- Ba2CuTeO6 in C2/m, #12: PBE+D3 (remark: in its own antiferromagnetic order) net magnetization 0.0 Bohr magnetons per atom
- monoclinic CuMnO2: optB86b-vdW (remark: in its own antiferromagnetic order) net magnetization 0.0 Bohr magnetons per atom
- Y2C electride: GGA-PBE net magnetization 0.1 Bohr magnetons per atom
- Cu2MnIn in Fm-3m: HSE06 hybrid DFT net magnetization 1.1 Bohr magnetons per atom [measured: saturation moment per atom 1 μB]
- columbite CoNb2O6: HSEsol net magnetization 0.3 Bohr magnetons per atom
- V2CAs MAX phase: BEEF-vdW net magnetization 0.0 Bohr magnetons per atom
- TaCl3 in C2/m, #12: DFT-LDA net magnetization 0.0 Bohr magnetons per atom
- A15 Nb3Ge: r2SCAN0 net magnetization 0.2 Bohr magnetons per atom